Calculated properties

compound, case, method, remark, result
Sb on a Si site at the Si-terminated CoSi2(111)/N-terminated wurtzite AlN(000-1) coincidence interface, "substituting for Si 2.1 Å from the interface plane, one solute atom per 1.10 nm², matched at 9:13 surface cells, rotated by 13.9°, AlN strained by 0.7% and 0.7%", r2SCAN, "not checked against measurements; an idealized interface, with no sites tried inside the AlN", segregation energy relative to a substitutional site in bulk CoSi2 (negative = favorable segregation) -0.45 eV
Ru substituting for Si at the coincidence interface of Si-terminated CoSi2(111) with Ru(0001), "areal solute density 1/0.86 nm⁻², commensurate 7:13 surface cells, θ = 5.2°, ε(Ru) = 2%, 2%", r2SCAN, "not checked against measurements; an idealized interface, with no sites tried inside the Ru; the solute relaxes over 1 Å off that site", "solute binding energy at the most stable site relative to a substitutional site in bulk CoSi2, negative if bound -0.09 eV"
Mg substituting for Si at the coincidence interface of Si-terminated CoSi2(111) with N-terminated WC-type TaN(0001), "one solute atom per 0.86 nm², matched at 7:12 surface cells, rotated by 10.9°, TaN strained by -2.2% and -2.2%", RPBE, "not checked against measurements; an idealized interface, with no sites tried inside the TaN; a lower structure may exist; the clean interface may be only metastable", "solute binding energy at the most stable site relative to a substitutional site in bulk CoSi2, negative if bound -1.16 eV"
Cu replacing Si at the Σ9 (221) symmetric tilt grain boundary about [1-10] in fluorite-type CoSi2, "solute on the Si site 3.6 Å away from the interface plane, boundary area of 1.27 nm² per solute atom", r2SCAN, not checked against measurements, segregation energy relative to a substitutional site in bulk CoSi2 (negative = favorable segregation) -0.15 eV